Computed values

Compound & Symmetry & System & Method & Remark & Result \\
\hline
clean Si(100) (p(2×2), buckled dimers) & - & one impact of a neutral 25 eV Ar atom, incidence angle 55° to the normal, impact parameters 0.80 Å (Si, at the top) and 1.31 Å (Si, 1.4 Å below the top), 0 K, depth zero at the highest host atom, positive inward, negative outward & r²SCAN molecular dynamics & one trajectory, not a mean & potential energy gained by the system at time 1.2 fs -0.02 eV; potential energy gained by the system at time 7.1 fs 0.16 eV; potential energy gained by the system at time 13.1 fs 1.02 eV; potential energy gained by the system at time 19.2 fs 3.23 eV; potential energy gained by the system at time 26 fs 6.99 eV; potential energy gained by the system at time 34.2 fs 3.79 eV \\
bare monoclinic HfO2(001) & - & C atom (in C4H10AlO; bonded to H, O and 2 C) of reacted AlMe2(OiPr) (split into C4H10AlO (on Hf and O) and CH3 (on Hf)), coverage 0.95 per nm² & r²SCAN ΔSCF on r²SCAN+rVV10 geometries & its lab check passed, but had no case like this; the surface is metastable, as it has a lower form; other products may be lower & C 1s core ionization energy (relative to the vacuum level of the surface with no adsorbate, calibrated using one experimental peak) 291.95 eV \\
beta-Si3N4 & P63/m & Ce on Si's site & r²SCAN with HSE06 band edges & not checked against measurements & relaxation energy for hole capture in charge state -1 1.26 eV; FWHM at 300 K of the luminescence from hole capture by a centre of charge -1 0.68 eV \\
clean rhodium (111) surface & - & ordered monolayer of the phosphonic acid C12H27O3P (R-PO(OH)2 → RPO3* + H2, R = dodecyl), packing density 3.22 molecules/nm², 1 per supercell & BEEF-vdW on rev-vdW-DF2 geometries & this kind of calculation missed its lab check; such changes were mostly too negative & ΔΦ -0.59 eV \\
4H-SiC & P63mc & Mg on Si's site next to Si on C's site, 4H polytype, charge -1, spin 1/2, on the quasi-cubic site of C and the quasi-cubic site of Si, about C3v symmetry, nucleus: Si with 4 C at 1.90 to 1.91 Å, 3.26 Å from the atom with the most spin & r²SCAN on HSE06 geometries & the isotropic part lacks core polarization & ²⁹Si isotropic hyperfine coupling constant -24.4 MHz; axial spin-dipolar term b of the ²⁹Si A-tensor (A∥ = a_iso + 2b) -0.17 MHz \\
unpassivated (10-10) face of wurtzite ZnO & - & ordered monolayer of the phosphonic acid C6H6F9O3P (R-PO(OH)2 → RPO3H* + H*, R = 1H,1H,2H,2H-perfluorohexyl, H* on a surface anion), packing density 2.39 molecules/nm², 2 per supercell & BEEF-vdW on rev-vdW-DF2 geometries & this kind of calculation missed its lab check; such changes were mostly too negative & work function shift ΔΦ on coating (vacuum-level step, excluding band bending) 0.99 eV \\
hydroxylated α-cristobalite SiO2(101) (single silanols, 4.9 OH/nm²) & - & band of the O-H stretch of OH bonded to Hf and Zn (one mode per cell) at the reacting site after the step Hf-O-H* + ZnEt2 → Hf-O-ZnEt* + C2H6 (earlier: HfCl4 binds at O-H and loses Cl as HCl, then H2O replaces the grafted group's Cl with OH, releasing HCl (three times)), A_cell = 1.6 nm² & r²SCAN+rVV10 & such values missed their lab check in r2SCAN+rVV10; the product may have lower forms & harmonic normal-mode frequency 3851 cm⁻¹; anharmonicity-corrected wavenumber (Morse model) 3664 cm⁻¹; harmonic vibrational frequency upon H-to-D isotopic substitution 2805 cm⁻¹ \\
Sc at the Mo/TiN coincidence phase boundary, (110) plane of Mo against the N-terminated (111) plane of TiN & - & Γ = 1/0.98 atoms/nm², 14:13 interface supercell, twisted by 0.8°, TiN lattice strained 0.2% and -2.7% & r2SCAN & not checked against measurements; an idealized interface, with no sites tried inside the TiN; the fracture surfaces are metastable & free-surface segregation energy of a solute from a substitutional site in bulk Mo to the Mo fracture surface (negative if bound) -1.50 eV \\
gaseous Mo(CO)5(thf) & - & name: pentacarbonyl(tetrahydrofuran)molybdenum & ωB97M-V//ωB97X-D3(BJ) & not checked against measurements; far from the other functionals & adiabatic IE 6.86 eV \\
indium phosphide (InP) & F-43m, #216 & cleavage along the (100) plane, cleaved between atomic layers 1.48 Å apart, one surface P-terminated and the other In-terminated & r2SCAN & - & rigid decohesion energy at an opening of 1.05 Å 1.853 J m-2; rigid decohesion energy at an opening of 1.4 Å 2.504 J m-2; rigid decohesion energy at an opening of 1.9 Å 3.042 J m-2; rigid decohesion energy at an opening of 2.6 Å 3.373 J m-2; rigid decohesion energy at an opening of 3.6 Å 3.613 J m-2 \\
surface reaction Ru(CO)5(ads) → Ru(CO)4(ads) + CO(ads) on Ru(0001) at an initial CO coverage of 7.5 nm⁻² & - & lateral cell area: 1.59 nm² & harmonic transition-state theory on r²SCAN+rVV10//rev-vdW-DF2 & the same calculation in rev-vdW-DF2 missed its lab check on clean surfaces' barriers; a ligand is bound by another atom than usual; an adsorbed state may be short-lived; the saddle has no imaginary mode on a rigid slab; may be too fast, as any rise to the separated fragments isn't counted & log10 of the forward rate constant in s⁻¹ at 200 °C 6.8; log10 of the forward rate constant in s⁻¹ at 300 °C 8.0; log10 of the forward rate constant in s⁻¹ at 400 °C 8.9 \\
AlFI2 adsorbed on Al-terminated NiAl(100) & - & - & RPBE//rev-vdW-DF2 & the same calculation in rev-vdW-DF2 missed its lab check on binding energies & Gibbs adsorption energy within the harmonic approximation at 200 °C and 10 Pa -0.71 eV; Gibbs adsorption energy within the harmonic approximation at 300 °C and 10 Pa -0.45 eV; Gibbs adsorption energy within the harmonic approximation at 400 °C and 10 Pa -0.19 eV \\
amorphous Al2O3 with 7.2 OH groups/nm² & - & C atom (bonded to 3 H and N; one of 4 alike) of intact adsorbed Mo(NtBu)2(NMe2)2, coverage = 0.45/nm2 & HSE06 ΔSCF on r²SCAN+rVV10 geometries & its lab check passed, but had no case like this; one small patch, and a learned potential made the glass; the surface is metastable, as it has a lower form; at best metastable, as a reacted form is lower; a bond of the surface opens & C 1s core ionization energy (relative to the vacuum level of the surface with no adsorbate, calibrated using one experimental peak) 290.73 eV \\
dissociation of adsorbed Ni(CH2CHCH2)2 into adsorbed Ni(CH2CHCH2)(CH2CHCH) and H on the Ni-covered, Si-terminated NiSi2(111) surface (15.6 Ni nm⁻²) & - & lateral cell area: 1.15 nm² & harmonic transition-state theory on RPBE//rev-vdW-DF2 & an adsorbed state may be short-lived; the barrier may be too low, as DFT didn't follow the whole path; may be too fast, as any rise to the separated fragments isn't counted & log10 of the forward rate constant in s⁻¹ at 200 °C 7.6; log10 of the forward rate constant in s⁻¹ at 300 °C 8.5; log10 of the forward rate constant in s⁻¹ at 400 °C 9.1 \\
tin oxide (SnO2) & P42/mnm, #136 & rutile-type structure, uniaxial tension along [001], other stresses relaxed & r2SCAN & - & volumetric strain at a tensile strain of 1% 0.3 %; volumetric strain at a tensile strain of 2.5% 0.7 %; volumetric strain at a tensile strain of 5% 1.4 %; volumetric strain at a tensile strain of 7.5% 2.2 %; volumetric strain at a tensile strain of 10% 3.0 %; volumetric strain at a tensile strain of 12.5% 3.8 % \\
amorphous InZnO_x (In/Zn = 1/5) & - & O atom (of a hydroxyl; neighbours Zn at 1.97 Å (which has 4 O), Zn at 2.01 Å (4 O), Zn at 2.06 Å (4 O); H at 1.006 Å; 1.01 Å from the defect) at interstitial H (charge +1; as a hydroxyl; nearest metals Zn at 2.2 Å, Zn at 2.3 Å, Zn at 2.4 Å, Zn at 2.5 Å and Zn at 2.6 Å) & r²SCAN ΔSCF & a learned potential made the glass; without the cell's charged background, about 0.2 eV higher per unit of positive charge & O 1s chemical shift in binding energy, referenced to the average of all O sites in the defect-free film 1.68 eV \\
a-Al2O3-coated a-SiO2 & - & Si atom (bonded to 1 H at 1.48 Å and 4 O at 1.70 to 1.78 Å; bonded to the added H; 4.1 Å into the amorphous SiO2 from the interface) at interstitial H (charge -1; 4.5 Å into the amorphous SiO2 from the interface) in a stack & PBEsol ΔSCF on HSE06 geometries & atoms' shifts narrowly missed their lab check; one small model of the interface; the frozen core made Si's shifts 12% too large in test molecules & silicon 2p binding energy minus its average over the interior of the amorphous SiO2 lacking the defect -2.34 eV; initial-state contribution to the Si 2p core-level shift relative to the mean line position inside defect-free amorphous SiO2 -2.05 eV; ΔBE(Si 2p), final-state component, w.r.t. avg. BE inside defect-free a-SiO2 -0.29 eV \\
Cd & P63/mmc, #194 & cleavage along the (0001) plane, cleaved between atomic layers spaced 2.90 Å apart & r2SCAN & - & tensile stress across the cleavage plane when rigidly opened by 1.05 Å 2.85 GPa; tensile stress across the cleavage plane when rigidly opened by 1.4 Å 2.26 GPa; tensile stress across the cleavage plane when rigidly opened by 1.9 Å 1.44 GPa; tensile stress across the cleavage plane when rigidly opened by 2.6 Å 0.67 GPa; tensile stress across the cleavage plane when rigidly opened by 3.6 Å 0.20 GPa \\
cubic CdTe & - & substitutional yttrium impurity at the cadmium site, charge +1, atom: Te with 3 Cd at 2.89 Å and 1 Y at 2.95 Å, 3.0 Å from the defect & HSE06 ΔSCF on r²SCAN geometries & such values missed their lab check, which had only other elements & Te 3d core-electron binding energy shift (ΔCEBE) relative to the pristine lattice 0.35 eV \\
near-interfacial V_O center in the Al2O3 (amorphous)/β-Ga2O3(-201) stack & - & 1.4 Å deep in the a-Al2O3 layer measured from interface 1, bonded to 3 Al & HSE06 & one site in one model; a metastable level; this method missed its lab check; includes rebonding & vertical level above valence band of β-Ga2O3 (charge +1 to 0) 4.82 eV; E(q = 0, geometry of q = +1) − E(q = 0, relaxed geometry) 1.32 eV; vertical level above valence band of β-Ga2O3 (charge 0 to +1) 1.89 eV; E(q = +1, geometry of q = 0) − E(q = +1, relaxed geometry) 1.60 eV; ΔQ (+1/0) 5.2 amu^½ Å \\
molybdenum phosphide (MoP) & P-6m2, #187 & unsupported (11-20) film with a thickness of 1.13 nm, made, 7 atomic planes, ordered array of 5.6 O adatoms per nm² on the upper surface & PBEsol on rescaled r²SCAN geometries & this method missed its lab check on elements' work functions & WF (avg. of top and bottom faces) 5.38 eV \\
amorphous indium gallium zinc oxide with an atomic ratio of In:Ga:Zn = 1:4:1 & - & H atom (neighbours Ga at 1.57 Å (which has 3 O); nearest O at 2.39 and 2.70 Å) at an O vacancy holding one H (charge 0; as H on metal; the missing O was bonded to 3 Ga; nearest metals Ga at 1.8 Å, Ga at 2.1 Å, Ga at 2.3 Å, Zn at 2.8 Å and Ga at 3.1 Å) & HSE06 on r²SCAN geometries & not checked against measurements; a learned potential made the glass; this form is never the stable one in HSE06 & one-third of the trace of the ¹H hyperfine tensor 4.7 MHz; ¹H A-tensor principal value (smallest by absolute value) 3.2 MHz; ¹H hyperfine coupling tensor principal component (intermediate in magnitude) 3.3 MHz; A_max(¹H) (hyperfine principal value of largest magnitude) 7.6 MHz \\
bare (-111) surface of monoclinic ZrO2 & - & reaction SiCl3* → SiCl2* + Cl* (further dissociation; following Si2Cl6 → SiCl3* + SiCl3*; the grafted Si is bonded to one O of the surface; SiCl3 = trichlorosilyl), lateral cell area of 1.33 nm² & ωB97M-V//r²SCAN+rVV10 & not checked against measurements & ΔE_rxn -0.22 eV; reaction energy to the product, at the best site found -0.45 eV \\
amorphous In-Ga-Zn oxide (In:Ga:Zn = 1:1:2) & - & Zn atom (with a share of the trapped electrons; neighbours O at 2.03 and 2.06 Å; H at 1.72 Å; nearest metal Zn at 2.42 Å; 1.52 Å from the defect) at an O vacancy with one H 2.4 Å away (charge -1; as H on metal; the missing O was bonded to 1 In, 1 Ga and 2 Zn; the metals nearest to the vacant site are Zn at 1.5 Å, Zn at 1.6 Å, In at 2.0 Å, Ga at 3.0 Å and Ga at 3.6 Å) & r2SCAN & not checked against measurements; a learned potential made the glass; it may ionize in a larger cell; metals trap two of the electrons, and in HSE06 such forms are almost never as stable as charge +1; includes a lasting rearrangement of the glass; without the cell's charged background, about 0.2 eV higher per unit of positive charge; with the core hole its sign may differ & initial-state Zn 1s core-level shift (CLS) from the mean Zn binding energy in the defect-free film 0.98 eV; Zn 1s BE shift (initial state only, same atom, defective minus pristine) 0.91 eV \\
rupture of the Zr–N linkage of ZrF3-NH2, a molecular model of the oxidised zirconium nitride surface, by the F⁻ anion in aqueous medium & - & with 3 extra explicit water molecules and 1 M etchant, route where the new group first attaches to the metal & ωB97M-V/C-PCM//B3LYP-D4 & this method missed its lab check; includes the metal's uptake of water; the metal may hold too few waters & ΔG_RC relative to isolated reactants (T = 25 °C) -173.1 kJ/mol; Gibbs free energy of the first transition state (Zr-F bond formation) relative to the separated reactants at 25 °C -145.0 kJ/mol; free energy at 25 °C of the intermediate with the bond unbroken and a new non-aqua ligand on the metal centre, relative to the isolated reactants -212.4 kJ/mol; G(TS2) − G(separated reactants) for the Zr–N bond-breaking step at 25 °C -165.2 kJ/mol; G(product complex) − G(separated reactants) at 25 °C -208.1 kJ/mol \\
InGaZnO4 & P2/m & Al on Ga's site next to interstitial F, with its cations ordered, net spin 2 μB at charge +1 and 1 μB at charge 0 & r2SCAN & the same atoms are lower as another defect; one charge would lose its carrier to a band & ΔQ (+1/0) 3.71 amu^½ Å; maximum atomic displacement between charge states +1 and 0 0.31 Å \\
diamond (C) & - & argon interstitial, neutral charge state & r²SCAN + T-matrix and Boltzmann transport & this method missed its lab check & defect concentration at which κ_latt(300 K) is 10% below its defect-free value 1.5e+18 per cm³; defect concentration at which κ_latt(300 K) is 50% below its defect-free value 2e+19 per cm³ \\
O-site N with added H close to the a-HfO2/a-InGa3Zn2O8 interface & - & 2.3 Å from interface 1 on the amorphous InGa3Zn2O8 side & r2SCAN & one site in one model; includes a wider rearrangement of the stack; its depth differs with its charge; the passivant doesn't stay bonded at the defect; not checked against measurements & H binding energy relative to interstitial H 4.9 Å into a-InGa3Zn2O8, positive if bound, E_F at the VBM of a-InGa3Zn2O8 -0.55 eV; hydrogen binding energy with respect to interstitial H 4.9 Å into amorphous InGa3Zn2O8 (positive = bound), Fermi level in the middle of the amorphous InGa3Zn2O8 band gap -0.46 eV \\
bare Ir(111) & - & band of the Ir-C stretch of CH2 bonded to C and Ir (2 modes per cell) at the reacting site after the step ZnEt* → Zn* + Et* (earlier: ZnEt2 dissociates at its bond to Et), 1.0 nm² cell & rev-vdW-DF2 & the product may have lower forms & average length of the stretching bonds 2.139 Å \\
Ni2Al3 & P-3m1 & (10-10) surface, D513 structure, 17.3 Å slab, cut between atomic planes 1.16 Å apart, with Al outermost on one side and Ni and Al on the other, reconstructed in a cell of 6.30 × 6.30 Å at 101°, on the side cut with Ni and Al outermost, for the Al atom 0.26 Å below the outermost atom & r2SCAN & - & Bader effective charge Q 1.43 e; d_min(Al-Ni) 2.36 Å \\
unsupported 6-cation-layer (001) slab cleaved from ferroelectric o-Hf0.5Zr0.5O2 (Pca21) & - & polarization parallel to c, Hf and Zr on alternate planes, 1×2 cell, 2 × (OH⁻ added at the polarization's positive face, H⁺ added at its negative face), 2 Ga substituting Hf and 1 O vacancy per 53 Å² cell, dopants in the outermost cation layer at the polarization's positive face & LDA on r²SCAN+rVV10 geometries & the same calculation in r2SCAN+rVV10 missed its lab check; the doped film is only metastable with the dopants in the middle; includes a lasting rearrangement of the host with the dopants in the middle; includes a rearrangement of a face with the dopants in the middle & Ga dopant segregation energy referenced to the mid-film position, negative for favorable segregation -0.565 eV per Ga \\
MFM capacitor at 0 V (ferroelectric: tetragonal P4mm PbTiO3 (001), both electrodes: Al (001)) & - & 16 cation-plane slab terminated by TiO2 at the bottom and PbO at the top, Al electrodes (fcc) strained in-plane to the film, abrupt interfaces, single domain, P down (toward the bottom interface) & r²SCAN+rVV10 & not checked against measurements & mean bulk cation–anion polar displacement along the out-of-plane direction 0.41 Å \\